Computed values

Re2Al (I4/mmm) by HSE06 => density of states within about 0.2 eV of the Fermi level 0.373 states/eV per atom
MnGaGe (P4/nmm), ε_[100] = -1.6%, uniaxial by BEEF-vdW => density of states within about 0.2 eV of the Fermi level 0.491 states/eV per atom, spin polarisation near the Fermi level 22.33 %, largest spin moment on one atom 2.299 μB; vs experimental value: unstrained MnGaGe (Cu2Sb type, P4/nmm): ordered moment = 1.66 μB (for Mn, M(I) site)
TaVB4 (Immm) by optB88-vdW => density of states within about 0.2 eV of the Fermi level 0.395 states/eV per atom
Sc4PdNi2Cu (R-3m), (10-10) in-plane biaxial strain of +1% by PBEsol => density of states within about 0.2 eV of the Fermi level 0.664 states/eV per atom, energy relative to the unstrained cell 1.853 meV/atom, mean in-plane stress, positive in tension 1.799 GPa
BaCu2 (Fd-3m), lattice parameters set to BaPd2 values by r2SCAN+rVV10 => density of states within about 0.2 eV of the Fermi level 0.337 states/eV per atom
RuNi2Cu (P-6m2), ε_[1-100] = -0.75%, uniaxial by PBEsol => density of states within about 0.2 eV of the Fermi level 1.093 states/eV per atom, mean Fermi velocity 3.157 10⁵ m/s, Drude plasma energy (mean over directions) 6.024 eV, resistivity times mean free path, ρλ (mean over directions) 6.380 10⁻¹⁶ Ω m², energy relative to the unstrained cell 0.502 meV/atom, uniaxial stress, positive in tension -1.974 GPa
W8Hg (I4/mmm), lattice parameters set to Ta8Hg values by HSE06 => density of states within about 0.2 eV of the Fermi level 0.638 states/eV per atom
NbWV4 (F-43m), on the lattice of MnWV4 by OFR2 => density of states within about 0.2 eV of the Fermi level 0.458 states/eV per atom
Hf3RuIn2 (P4/mmm) by HSE06 => density of states within about 0.2 eV of the Fermi level 0.515 states/eV per atom
In2Bi2S5 (P-3m1) by HSE06+D3(BJ) => density of states within about 0.2 eV of the Fermi level 0.167 states/eV per atom
Ti2SnN (R-3m) by r²SCAN => density of states within about 0.2 eV of the Fermi level 0.687 states/eV per atom, mean Fermi velocity 3.990 10⁵ m/s
MoNiSi (Imma), on the lattice of MoNiGa by optB86b-vdW => density of states within about 0.2 eV of the Fermi level 0.687 states/eV per atom